{"formula": "the gas-phase dissociative electron attachment e⁻ + ScH(iPr)2 → ScH(iPr) + iPr⁻", "xc": "CCSD(T)//ωB97X-D3(BJ)", "remark": "not checked against measurements", "0 K thermochemical threshold energy [eV]": 3.07}
{"formula": "CHF3 adsorbed on the clean Ta(110) surface", "case": "non-dissociative adsorption, θ = 0.81 nm⁻²", "xc": "rev-vdW-DF2", "remark": "the same calculation in r2SCAN+rVV10 missed its lab check; the program warned about an electronic state", "binding energy to the surface (negative if bound) [eV]": -0.15}
{"formula": "extra carbon atom in an interstitial position near the Al2O3/SiC(0001) boundary (4H polytype)", "case": "depth 4.4 Å in 4H-SiC, interface 1, (0001) Si-face 4H-SiC against Al2O3, 1 C + 2 Si coordinated (charge +2), 1 C + 3 Si coordinated (charge -2)", "xc": "DFT-HSE06", "remark": "one site in one model; this method missed its lab check", "(+1/0) charge transition level above the VBM of amorphous Al2O3 [eV]": 3.14, "EC − Et (+1/0, a-Al2O3) [eV]": 2.30, "0/-1 trap level above the valence band edge of 4H-SiC [eV]": 2.25, "0/-1 transition level below the CBM of 4H-SiC [eV]": 0.89, "(0/-1) charge transition level above the VBM of amorphous Al2O3 [eV]": 3.77, "EC − Et (0/-1, a-Al2O3) [eV]": 1.66}
{"formula": "Ga-substituted ZnTe (F-43m, Zn-site dopant fraction 6.25%, dopant concentration 1.1×10²¹ cm⁻³)", "case": "periodically repeated neutral impurity, at the pure host's r2SCAN+rVV10 lattice constants, SOC not included", "xc": "HSE06 on r²SCAN geometries", "remark": "not checked against measurements; its carriers are neither clearly free nor bound", "calculated majority-spin in-gap impurity band centroid above the valence band edge [eV]": 1.75, "calculated lower edge of the majority-spin in-gap impurity band relative to the VBM [eV]": 1.39, "calculated in-gap IB maximum, E_max − Ev (majority spin) [eV]": 1.80, "occupation of the spin-up (majority) impurity band in the bandgap [%]": 100, "in-gap IB weight on Ga (majority spin, ↑) [%]": 31, "contribution of the atoms neighboring Ga to the majority-spin in-gap impurity band [%]": 51}